DFT results

Q: What does HSE06 give for Al5CoY (P4/mmm, tetragonal) (+2% uniaxial strain along [100])?
A: The computed band gap is 0.00 eV.

Task: estimate the LDA result for CdZnLa2Cs2Se6 (Amm2, orthorhombic).
Answer: hole effective mass (harmonic mean over directions) 0.614 m0

Q: What does r²SCAN+D3(BJ) give for ZrHfS4 (P2/m, monoclinic) (-2.4% biaxial strain in the (001) plane, other dimensions held)?
A: The mean nearest-neighbor separation is 2.527 Å, the minimum first-shell coordination distance d_min of S is 2.519 Å and the distance from sulfur to the furthest atom in its first coordination sphere is 2.561 Å.

Task: estimate the r²SCAN+D3(BJ) result for Mo3WSSe7 (P3m1, trigonal) (at 3 GPa) (remark: without LO-TO splitting).
Answer: top zone-centre optical mode 446 1/cm

Q: What does HSE06+D3 give for CdSr2I6 (P-31m, trigonal) (at 1.5 GPa)?
A: The computed band gap is 3.23 eV.

Task: estimate the MGGAC result for Sc7YSr4O16 (Pm, monoclinic) (at 2 GPa).
Answer: computed direct band gap 4.312 eV

Q: What does rev-vdW-DF2 give for rhombohedral graphite (C) (at 2 GPa)?
A: The wavenumber of the lowest-lying optical phonon at the Brillouin zone centre (negative if imaginary) is 850.2 1/cm.

Q: What does r2SCAN give for NbRhCoNi3 (R3m) (remark: not the ground state)?
A: The electronic DOS in a window of about ±0.4 eV centered on the Fermi energy is 0.901 states/eV per atom, the spin polarization P close to the Fermi level is -43.15 %, the ω_max(Γ) of the simulation cell is 413.3 1/cm, the maximum site-projected spin moment is 1.740 μ_B and the NbRhNi4–NbRhCo4 mixing energy (F-43m endmembers as reference) is 16.08 meV per atom.

Task: estimate the r2SCAN result for orthorhombic LaYO3 (Pnma) (+1.2% biaxial strain in the (001) plane).
Answer: E(ε) − E(0) 3.114 meV per atom and mean in-plane stress (negative in compression) 2.689 GPa

Task: estimate the rVV10 result for Sr2TeBr2 (R-3m, rhombohedral) (+2.25% uniaxial strain along [0001]).
Answer: E(ε) − E(0) 0.960 meV per atom and stress along the uniaxial loading direction (positive for tension) 0.366 GPa

Task: estimate the MACE-MPA-0 (machine-learned potential) result for PdY (Cmcm, orthorhombic) (on the lattice of YNi) (remark: without LO-TO splitting).
Answer: top zone-centre optical mode 201 1/cm

Q: What does r2SCAN give for InAg2Hf (F-43m, cubic)?
A: The computed band gap is 0.00 eV.